First-principles data

At the optB88-vdW level, NbSn2S4Se2 (C2/m) shows a density of states within about 0.2 eV of the Fermi energy of 0.258 states/eV per atom.
At the HISS level, a (112̄0)-oriented CoCu₃Al₆ surface (#156) (4.1 Å film) shows a density of states within about 0.2 eV of the Fermi energy of 0.369 states/eV per atom.
At the r²SCAN level, a (010)-oriented Mg₂Zn₃Al₂ surface (#12) (10.2 Å film) shows a density of states within about 0.2 eV of the Fermi energy of 0.419 states/eV per atom.
At the MGGAC level, the (11-20) surface of SrPtAl2 (R-3m) (10.8 Å film) (remark: doubtful) shows a density of states within about 0.2 eV of the Fermi energy of 0.655 states/eV per atom.
At the HISS level, a (010)-oriented LaY₅Bi₆ surface (#12) (20.0 Å film) shows a density of states within about 0.2 eV of the Fermi energy of 0.139 states/eV per atom.
According to r²SCAN, a (010)-oriented Sr₂PtZn surface (#11) (4.4 Å film) has a density of states within about 0.2 eV of the Fermi energy of 0.229 states/eV per atom.
According to r²SCAN, NbCuAl (I4mm) has a density of states within about 0.2 eV of the Fermi energy of 0.409 states/eV per atom and an average Fermi velocity of 5.027 10⁵ m/s.
According to r²SCAN, a (112̄0)-oriented SrLaIr₂Ga₂ surface (#164) (4.3 Å film) (remark: doubtful) has a density of states within about 0.2 eV of the Fermi energy of 0.560 states/eV per atom.
According to HSE06, a film, in (010) orientation, of Sc₂NiAs (about 9 Å thick (on the ordered crystal's own axes), with Pt for the outermost Ni) has a density of states within about 0.2 eV of the Fermi energy of 0.311 states/eV per atom, a spin polarization ratio near the Fermi energy of -21.77 % and a largest atomic spin magnetic moment of 0.171 μ_B.
According to vdW-DF2, a (110)-oriented Ru₂NiGeSi₂ surface (#123) (8.4 Å film) has a density of states within about 0.2 eV of the Fermi energy of 0.470 states/eV per atom.
According to HSEsol, a (111)-oriented Sc₆Ga₂N surface (#225) (5.0 Å film) has a density of states within about 0.2 eV of the Fermi energy of 1.020 states/eV per atom.
According to LDA, Ga₄N₃As (#8) has a density of states within about 0.2 eV of the Fermi energy of 0.073 states/eV per atom.
At the r²SCAN level, a (101̄0)-oriented CaCuSn surface (#189) (6.4 Å film) shows a density of states within about 0.2 eV of the Fermi energy of 0.605 states/eV per atom.
At the HSE06 level, Ca4SnP (P4/mmm) shows a density of states within about 0.2 eV of the Fermi energy of 0.353 states/eV per atom.
According to HSE06+D3(BJ), a sheet of HfZrTaSe6 (R3) (2 layers) has a density of states within about 0.2 eV of the Fermi energy of 0.307 states/eV per atom.
At the mBEEF level, a (101)-oriented TaV₂Fe₃ surface (#123) (10.7 Å film) shows a density of states within about 0.2 eV of the Fermi energy of 0.617 states/eV per atom.